Sr4AgAu3 (Pmm2) by r2SCAN => N(EF) including spin-orbit coupling 0.63 per eV per atom
Nb14IrPd (Cmmm) by r2SCAN => N(EF) including spin-orbit coupling 0.91 per eV per atom
orthorhombic OsTaZr (Imma) by r2SCAN => N(EF) including spin-orbit coupling 0.70 per eV per atom, binding energy per atom relative to free atoms (SOC included) 7.43 eV per atom
ScZr2Ir4Zn (R-3m) by r2SCAN => N(EF) including spin-orbit coupling 0.54 per eV per atom, binding energy per atom relative to free atoms (SOC included) 6.12 eV per atom